Computed values

HSE06 predicts that the lithium samarium sulfide LiSmS2 [R-3m, no. 166] (remark: 4f levels left out) has a computed smallest direct gap of 3.59 eV.

r2SCAN gives intermetallic CsPt2In [I-42d, no. 122] a ρ of 8.86 g/cm3 and a cohesive energy (E_coh) of 3.43 eV atom⁻¹.

r2SCAN gives the thallium palladium chloride Tl2PdCl6 [Fm-3m, no. 225] a ρ of 5.11 g/cm3, an energy above the convex hull of competing phases of -28 meV per atom and a cohesive energy (E_coh) of 2.71 eV atom⁻¹.

r2SCAN+rVV10 predicts that the thallium gadolinium sulfide TlGdS2 [R-3m, no. 166] has an incompressibility of 51 GPa.

r2SCAN gives the rubidium cobalt sulfide Rb5Co2S5 [P21/m, no. 11] a ΔE_f of -0.96 eV atom⁻¹.

PBE gives perovskite KUO3 a ΔE_f of -2.90 eV atom⁻¹. In experiments on it, the formation enthalpy is -1522.9 kJ/mol, or -3.1568 eV/atom (powder, 298.15 K, solution calorimetry).

r2SCAN predicts that the lutetium copper zinc sulfide LuCu3ZnS4 [Cc, no. 9] has a magnetic moment of 0.00 μB/atom.

r2SCAN+D4 gives BI3 [P63/m, no. 176] a ΔE_f of -0.08 eV atom⁻¹. Measurements on it find a formation enthalpy of -11.3 kcal/mol (hydrolysis solution calorimetry).